Q: What does DFT-r2SCAN give for Al migration by the vacancy mechanism in Ti2N (P42/mnm) (on Ti's site, paired with a vacancy of Ti)?
A: The magnetic moment of Al (in the lowest state) is 0.0 μB, the relaxation volume (in the lowest state) is -4.4 Å³ and the shortest Al-N distance (in the lowest state) is 1.99 Å.

Q: What does DFT-r2SCAN give for Al on Hf's site in Hf (P63/mmc)?
A: The magnetic moment of Al is 0.0 μB, the relaxation volume is -7.0 Å³ and the shortest Al-Hf distance is 3.08 Å.